Calculated properties

According to r²SCAN+rVV10, 2H-SiC (space group P63mc) (remark: doubtful: it includes the strain energy of another functional's geometry) has a formation energy of -0.36 eV per atom. Experiment gives SiC (cubic, F-43m) a formation enthalpy of -66.9 kJ/mol, or -0.347 eV/atom (298 K).

According to LAK, Ag6InSn (space group P4/mmm) (remark: doubtful) has a density of states N(E) averaged over approximately EF ± 0.2 eV of 0.344 states/eV per atom.

At the PBE level, a sheet of WTe2 shows a calculated band-gap energy of 1.06 eV.

At the HSE06@PBE level, ordered Sn0.25Ge0.25Si0.5O2 (space group P1) shows a calculated lowest direct band-gap energy E_dir of 4.929 eV.

According to CHGNet 0.3.0 (machine-learned potential), Hf2Ag (space group I4/mmm) (+1.5% (001) biaxial strain) (remark: doubtful: it relaxed to a cell whose proportions differ from the given one's by over 8%) has a lowest Γ-point phonon frequency excluding acoustic modes (imaginary reported as negative) of 61.42 cm⁻¹.

At the PBE level, HfO2 (space group P42/nmc) (-2% biaxial strain in the (001) plane) shows a lattice strain Δd/d0 of the (001) planes of 0.954 %.

At the PBE+D3(BJ) level, Bi2Te3 (space group R-3m) (-1% (0001) biaxial strain) shows a hole effective mass mh* harmonically averaged over directions of 0.065 m₀, an E_strain of 1.357 meV atom⁻¹ and an average of the two in-plane principal stresses (tension taken as positive) of -0.649 GPa. Experiment gives unstrained Bi2Te3 (R-3m) a hole mass of 0.21 m_e (300 K).

At the PBE level, Ag3Cu3Al2 (space group R-3m) shows a mean atomic volume of 15.0 Å^3/atom.